HSE06-D3(BJ)//r2SCAN+rVV10 with a ωB97M-V cluster correction predicts that the etch step (*CH2)SiF(CH3)2 + H2O(g) → *CH3 + SiF(CH3)2(OH)(g) (H2O breaking the last Si-C back bond) on α-cristobalite SiO2(101) surface with 4.9 single silanols/nm² (in-plane cell area of 1.63 nm²) (remark: r2SCAN+rVV10 missed its lab check on barriers) has an Ea (from the adsorbed state) of 2.37 eV, a transition state energy ETS referenced to the free reactants of 1.75 eV and a reverse barrier height measured from the adsorbed product state of 2.95 eV.